Calculated properties

According to PBE spin-spin tensor, NV⁻ in 3C-SiC with cap Sn+Ge+Ge at (+0.8, −0.4, +0.2)% strain has a zero-field splitting D of 1537 MHz and a rhombic zero-field splitting parameter E of 137 MHz. According to PBE (216 sites), the NV⁻ center in diamond under (−2, +2, +2)% strain has a zero-field splitting D of 2303 MHz, a rhombic zero-field splitting parameter E of 10.9 MHz and an electron–nuclear dipolar coupling b for the ¹³C nucleus at C1 of 26.0 MHz. At the PBE spin-spin tensor level, ClV⁺ in strained 3C-SiC (1 back C atom, ε = (−2, −1.6, 0)%) shows a zero-field splitting D of 2188 MHz and a rhombic zero-field splitting parameter E of 469 MHz.